DFT results

| formula | symmetry | system | method | remark | result |
|---|---|---|---|---|---|
| lead tin selenide Pb₄SnSe₅ | R-3m, no. 166 | (11-20) slab, 6.6 Å thick film | LDA | doubtful: it includes the strain energy of another functional's geometry | surface energy 0.59 J/m2 |
| scandium indium aluminum nitride ScInAl₂N₄ | Pm, no. 6 | - | LDA | doubtful | hole effective mass (harmonic mean over directions) 1.421 m_e |